* intermetallic Ca<sub>2</sub>PdZn<sub>3</sub> (R-3m, rhombohedral): DFT (r2SCAN) EFG V<sub>zz</sub> (Pd) -5.66 ×10²¹ V/m², electric field gradient asymmetry η at the palladium nucleus 0.00, modulus of the palladium nuclear quadrupole coupling e²Qq/h 90.3 MHz, max. NQR freq. (Pd) 27.1 MHz, EFG V<sub>zz</sub> (Zn) -2.04 ×10²¹ V/m², electric field gradient asymmetry η at the zinc nucleus 0.13